## tetragonal AgIrSc2 (P4/mmm), Pb-on-Ag substitution, substituted fraction x = 1/8
HSE06 results
DOS near E_F (about ±0.4 eV): 0.433 states/eV per atom

## orthorhombic Ni6PdCo5 (Cmmm), (010)-oriented surface, slab thickness = 15.7 Å
PBEsol results
electron work function: 4.86 eV

## triclinic TaHf4VC6 (P1), neutral Hf vacancy (site 2 of 4), periodic cell with 36 atoms
HISS results
DOS near E_F (about ±0.4 eV): 0.141 states/eV per atom

## hexagonal Co3Ta (P6_3/mmc)
HSE03 results
theoretical electronic band gap: 0.00 eV

## SrAl2O4 (Ama2), N substituting for O (site 1 of 3), 3.12% N
mBEEF results
net spin magnetization integrated over the cell: 1 Bohr magnetons
largest local magnetic moment (spin contribution): 0.554 Bohr magnetons

## cubic Au2YMg (Fm-3m), Ni-on-Au substitution, substituted fraction x = 1/16
MACE-MPA-0 (machine-learned potential) results
substitution energy E_sub: 1.19 eV

## rhombohedral Rh3Ti4 (R-3), neutral Rh on the Ti site (next to 7 Rh and 1 Ti), 28-atom supercell, Rh-rich conditions
HSE06 results
remark: doubtful: it includes the strain energy of another functional's geometry
E_f: -1.92 eV

## tetragonal Au2Pd3Pt (P4/mmm)
r²SCAN+SOC results
V/N: 15.7 Å³ per atom

## Cs2Zn2STe2 (C2/m)
PET-OMat-S (machine-learned potential) results
bulk modulus: 17 GPa

## orthorhombic Co2YLa (Amm2), (010)-oriented surface, slab thickness = 4.0 Å
WC results
remark: doubtful
DOS near E_F (about ±0.2 eV): 1.153 states/eV per atom

## tetragonal AlGaNP (P-4m2), Sn-on-Al substitution, substituted fraction x = 1/8
TM results
DOS near E_F (about ±0.4 eV): 0.068 states/eV per atom

## hexagonal ordered Sc8Se0.5S0.5 (P-62m)
PET-MAD-S 1.6 (machine-learned potential) results
E_f: -0.45 eV atom⁻¹

## ScTi3As2 (I4mm), neutral As-on-Ti antisite (5-fold site), 30-atom cell
PBEsol results
DOS near E_F (about ±0.4 eV): 0.833 states/eV per atom

## orthorhombic GeSi6C (Amm2), Bi-on-Ge substitution, substituted fraction x = 1/4
r2SCAN results
DOS near E_F (about ±0.4 eV): 0.116 states/eV per atom

## tetragonal BiAu3Mg2 (P4/mmm), (110)-oriented surface, slab thickness = 7.1 Å
HSE06 results
remark: doubtful
DOS near E_F (about ±0.2 eV): 0.322 states/eV per atom

## orthorhombic Zn3Pt5 (Cmmm), neutral Zn vacancy (next to 10 Pt and 2 Zn), 32-atom supercell, Pt-rich conditions
MACE-MPA-0 (machine-learned potential) results
E_f: 0.86 eV

## trigonal MoTa2Se4Te2 (P3m1)
MS-PBEl results
DOS near E_F (about ±0.4 eV): 0.585 states/eV per atom

## rhombohedral AlFe3Y2 (R-3m), neutral O interstitial defect, periodic cell with 24 atoms
LDA results
DOS near E_F (about ±0.4 eV): 1.072 states/eV per atom
spin polarisation of the electronic states near the Fermi level: -30.38 %
net spin magnetization integrated over the cell: 16.77 Bohr magnetons
largest local magnetic moment (spin contribution): 1.689 Bohr magnetons

## orthorhombic ordered Cd0.6Zn0.4S0.6Se0.4 (Imm2)
PBEsol results
E_f: -0.66 eV atom⁻¹

## monoclinic Pb3SSeTe (C2/m), F-on-S substitution, substituted fraction x = 1/6
PBEsol results
remark: doubtful
substitution energy E_sub: -1.65 eV

## orthorhombic CrTlO2Cl2 (Pmm2), two-dimensional (2D) nanosheet, 2 monolayers
vdW-DF2 results
cleavage energy: 0.22 J/m2

## orthorhombic Ga5N2P2As (Imm2), (100)-oriented surface, slab thickness = 3.6 Å
HISS results
theoretical electronic band gap: 1.69 eV

## CoGaGe, (110) film, about 10 Å thick (on the ordered crystal's own axes), with Ni for the outermost Co
AM05 results
electron work function: 4.47 eV

## tetragonal Fr4OCl2 (I4/mmm), (100)-oriented surface, slab thickness = 5.8 Å
r2SCAN results
theoretical electronic band gap: 1.29 eV